According to r2SCAN+rVV10, YWB4 (space group Pbam) has a density of 8.29 g/cm³, an energy above competing phases of -44 meV/atom and a cohesive energy of 6.97 eV/atom. At the r2SCAN+rVV10 level, monoclinic Ir$_{2}$Mg$_{3}$Ac$_{4}$ (space group P2/m) shows a density of 7.70 g/cm³, a cohesive energy of 4.36 eV/atom and a states at Fermi level of 0.608 per eV per atom. According to r²SCAN, W3Al2Si4 (space group C2) has a density of 9.54 g/cm³, an energy above competing phases of -1 meV/atom, a cohesive energy of 5.80 eV/atom and a states at Fermi level of 0.37 per eV per atom. At the r²SCAN level, cubic TaKO$_{3}$ (space group Pm$\bar{3}$m) shows a density of 7.01 g/cm³, an energy above competing phases of -86 meV/atom and a cohesive energy of 6.39 eV/atom. In the lab, it shows a density of 7.015 g/cm³ (cubic, single crystal). According to r2SCAN+rVV10, monoclinic SnS (space group P2/c) has a density of 4.96 g/cm³, an energy above competing phases of 44 meV/atom and a cohesive energy of 3.75 eV/atom. In experiments on SnS (Pnma), the density is 5.08 g/cm³ (288 to 298 K) and the cohesive energy is 682 kJ/mol (heats of formation). At the r2SCAN+U level, monoclinic Mo$_{4}$Ag$_{12}$O$_{17}$ (space group P2/m) shows a density of 6.57 g/cm³ and an energy above competing phases of 28 meV/atom. According to r²SCAN, triclinic Ir$_{7}$Ta$_{6}$Ge$_{2}$As$_{5}$ (space group P1) has a density of 13.15 g/cm³, an energy above competing phases of 79 meV/atom and a cohesive energy of 6.55 eV/atom. At the r2SCAN+U+rVV10 level, Ba17Ti14O44(O2) (space group Immm) shows a density of 5.87 g/cm³ and an energy above competing phases of 36 meV/atom. At the r2SCAN+rVV10 level, Ta2HS (space group P4/nmm) shows a density of 12.64 g/cm³, an energy above competing phases of 164 meV/atom, a cohesive energy of 6.01 eV/atom and a states at Fermi level of 0.41 per eV per atom. At the LDA level, orthorhombic OsErHoB$_{6}$ (space group Pbam) shows a density of 10.75 g/cm³, an energy above competing phases of -7 meV/atom and a states at Fermi level of 0.08 per eV per atom. According to r²SCAN, orthorhombic TcBa$_{2}$O$_{5}$ (space group Pnma) has a density of 6.22 g/cm³, an energy above competing phases of -13 meV/atom and a cohesive energy of 5.53 eV/atom. According to r²SCAN, orthorhombic Ir$_{2}$OsW (space group Pmmn) has a density of 21.82 g/cm³, an energy above competing phases of 30 meV/atom, a cohesive energy of 7.88 eV/atom and a states at Fermi level of 0.50 per eV per atom. According to r²SCAN, monoclinic ZnAgF$_{4}$ (space group P2$_{1}$/c) has a density of 5.33 g/cm³, an energy above competing phases of 25 meV/atom and a cohesive energy of 3.24 eV/atom. According to r2SCAN+rVV10, orthorhombic RhAsSe (space group Pca2$_{1}$) has a density of 8.09 g/cm³, an energy above competing phases of -138 meV/atom and a cohesive energy of 4.54 eV/atom. In experiments on RhAsSe (pyrite type, Pa-3), the density is 8.16 g/cm³ (298 K, X-ray density). According to r²SCAN, Ir3Sn4I2 (space group P-3m1) has a density of 9.26 g/cm³, a cohesive energy of 4.28 eV/atom and a states at Fermi level of 0.415 per eV per atom. According to r2SCAN+rVV10, monoclinic BiNa$_{2}$KO$_{4}$ (space group P2/c) has a density of 5.01 g/cm³, an energy above competing phases of 46 meV/atom and a cohesive energy of 3.64 eV/atom. At the r²SCAN level, monoclinic Al$_{2}$MgLi$_{2}$S$_{5}$ (space group P2$_{1}$) shows a density of 2.05 g/cm³, an energy above competing phases of 17 meV/atom and a cohesive energy of 4.18 eV/atom. At the r²SCAN level, orthorhombic Ni$_{16}$V$_{3}$Ti$_{3}$Si$_{7}$ (space group Fmm2) shows a density of 7.07 g/cm³, an energy above competing phases of -3 meV/atom, a cohesive energy of 5.26 eV/atom and a states at Fermi level of 0.66 per eV per atom. At the r2SCAN+rVV10 level, trigonal ordered WTe$_{0.5}$Se$_{1.5}$ (space group P$\bar{3}$m1) shows a density of 9.26 g/cm³, an energy above competing phases of 34 meV/atom and a cohesive energy of 5.00 eV/atom. At the r²SCAN level, monoclinic Nb$_{12}$In$_{5}$O$_{32}$ (space group P2/m) shows a density of 4.82 g/cm³, an energy above competing phases of 56 meV/atom, a cohesive energy of 6.23 eV/atom and a states at Fermi level of 0.10 per eV per atom. According to r²SCAN, orthorhombic W$_{3}$Cr$_{2}$O$_{12}$ (space group Pbcn) has a density of 5.11 g/cm³, an energy above competing phases of 32 meV/atom and a cohesive energy of 6.15 eV/atom. At the r²SCAN level, tetragonal AlReGe (space group P4/nmm) shows a density of 11.05 g/cm³, an energy above competing phases of 33 meV/atom and a cohesive energy of 5.18 eV/atom. According to r2SCAN+rVV10, orthorhombic Sc$_{4}$Rb$_{5}$O$_{8}$ (space group Cmmm) has a density of 3.21 g/cm³, an energy above competing phases of 111 meV/atom, a cohesive energy of 5.30 eV/atom and a states at Fermi level of 0.07 per eV per atom. At the r2SCAN+rVV10 level, monoclinic AuRbSe$_{3}$ (space group C2/c) shows a density of 5.83 g/cm³, an energy above competing phases of 33 meV/atom and a cohesive energy of 3.07 eV/atom. According to r²SCAN, tetragonal Zn$_{2}$Ir$_{2}$Fe (space group I4/mmm) has a density of 14.06 g/cm³, an energy above competing phases of 31 meV/atom, a cohesive energy of 4.60 eV/atom and a states at Fermi level of 0.21 per eV per atom. According to r²SCAN, monoclinic Ni$_{3}$CuO$_{5}$ (space group Cm) has a density of 6.09 g/cm³, an energy above competing phases of 213 meV/atom and a cohesive energy of 4.40 eV/atom. At the r²SCAN level, tetragonal ScCsTe$_{2}$ (space group I4/mcm) shows a density of 4.36 g/cm³, an energy above competing phases of 95 meV/atom and a cohesive energy of 3.69 eV/atom. At the r2SCAN+U level, tetragonal VCu$_{3}$O$_{4}$ (space group I$\bar{4}$2m) shows a density of 5.40 g/cm³. At the r²SCAN level, Nb2CoAl3 (space group R-3m) shows a density of 6.07 g/cm³, an energy above competing phases of 30 meV/atom, a cohesive energy of 5.19 eV/atom and a states at Fermi level of 0.50 per eV per atom. At the r²SCAN level, cubic Zn$_{7}$Mg$_{24}$PbO$_{32}$ (space group Pm$\bar{3}$m) shows a density of 4.69 g/cm³, an energy above competing phases of 76 meV/atom and a cohesive energy of 4.82 eV/atom. According to r²SCAN, KNa13Ra7Ba14Hg7As14S14 (space group P3) has a density of 4.92 g/cm³ and an energy above competing phases of 37 meV/atom. At the r²SCAN level, orthorhombic WCs$_{4}$As$_{2}$Se$_{2}$ (space group Ccc2) shows a density of 4.44 g/cm³ and a cohesive energy of 3.22 eV/atom.